Formula; Symmetry; Theory; Formation energy per atom [eV/atom]
Cu4Si; Imma; DFT-r2SCAN; 0.01
Ag2RhV2S6; P-1; DFT-r2SCAN; -0.74
Tl2CuCdBr5; Cmc21; r²SCAN+rVV10; -0.85
SrCdSi; No. 194; DFT-r2SCAN; -0.44
PbYCuO₃; No. 63; DFT-r2SCAN; -2.09
Ni3Fe(PO4)4; Pm; r²SCAN+U; -1.88
TaNiIrAl; F-43m; DFT-r2SCAN; -0.62
BaRhPuO₆; No. 163; r²SCAN+U; -2.22
SrBiSb; No. 63; r²SCAN+rVV10; -0.77
RbK2Tb(PO4)2; P-3m1; DFT-r2SCAN; -2.81
Mg₄RhGa; No. 15; DFT-r2SCAN; -0.22
Ca2Fe2As2N; C2/m; DFT-r2SCAN; -0.89
HfFeSi; Pnma; DFT-r2SCAN; -0.69
Ti₅Ir₆Al; No. 71; DFT-r2SCAN; -1.00
Lu2FeC4; Ibam; DFT-r2SCAN; -0.35
Y4GaSnN; Cmcm; DFT-r2SCAN; -1.06
CaBiCr2O8; F222; r²SCAN+U; -2.03
SrCdSbBr; No. 166; r²SCAN+rVV10; -1.28
HfTiAuIn; P4mm; DFT-r2SCAN; -0.35
C6H16Cl2N4O10; P21/c; r²SCAN+rVV10; -0.37
La₂BiSe; No. 166; r²SCAN+rVV10; -1.77
Ca₃TeS₂; No. 71; r²SCAN+rVV10; -2.23
La₂Ir₃PdAs₄; No. 115; DFT-r2SCAN; -0.93
Zr₂CuAl₃; No. 194; DFT-r2SCAN; -0.56